Calculated properties

Q: What does LDA give for AlLa2Y intermetallic (P4/mmm) (on the lattice of MgLa2Y)?
A: The density of states within about 0.2 eV of the Fermi level is 1.497 states/eV per atom and the mean Fermi velocity is 2.676 10⁵ m/s.